Simulation summary

Formula & System & Functional & Remark & Mo 3d5/2 binding energy (referenced to the Fermi level, calibrated to one measured line) [eV] & ΔE$_B$(Mo 3d5/2) relative to the substrate line [eV] \\
\hline
pristine Mo(110) & surface Mo atom (bonded to 10 Mo, and to O, W and Cl of the adsorbate; level with the adsorbate-free surface's top heavy atom; one of 2 alike) beside intact adsorbed WOCl4, surface coverage 0.89 nm⁻² & PBEsol ΔSCF on r2SCAN+rVV10 geometries & its lab check passed, but had no case like this; partly dissociated, with a bond stretched by over 18%; at best metastable, as a reacted form is lower & 227.84 & -0.06 \\